Calculated properties

With PET-OMat-S (machine-learned potential), we obtain for potassium zirconium fluoride (P$\bar{6}$2m, no. 189) a softest optical mode frequency at q = 0 (negative if unstable) of 74.89 cm⁻¹.
With HISS, we obtain for PbGe$_3$SSe$_3$ (Cm, no. 8) (uniaxial ε_[010] = -2.25%, ε$_⊥$ = 0) a calculated direct band gap of 1.039 eV, an E(ε) − E(0) of 3.731 meV atom⁻¹ and a tension-positive uniaxial stress of -2.183 GPa.
Calculations on the copper cobalt gallium selenide Cu$_2$CoGaSe$_4$ (Fmm2, no. 42) (parallel magnetic moments) with PBEsol yield an atomic volume of 20.5 Å3/atom.
With GW (G0W0@HSE06), we obtain for chalcopyrite AgGaS2 (I-42d) (-0.8% biaxial strain in the (100) plane) a calculated energy gap of 2.59 eV. As measured, unstrained AgGaS2 (I-42d) has a band gap of 2.64 eV (300 K, direct, absorption).
With PBEsol, we obtain for Ba6As3P (Cm) a formation enthalpy of -1.04 eV atom⁻¹.
With r2SCAN, we obtain for Y4HfZr3O14 (R-3m) (remark: doubtful) a hole conductivity effective mass (directional harmonic mean) of 0.910 m₀.
With r2SCAN, we obtain for Ca$_2$FeRu$_3$Si$_2$P$_2$ (C2, no. 5) an a-axis length of 5.740 Å, a b-axis lattice constant of 9.674 Å, a cell parameter along the c axis of 5.741 Å, a density ρ of 5.806 g/cm^3 and a mean nearest-neighbour distance of 2.448 Å.
Calculations on the Cr-W compound Cr$_3$W$_2$ (C2/m, no. 12) with PET-OMat-S (machine-learned potential) yield an atomic volume of 13.6 Å3/atom.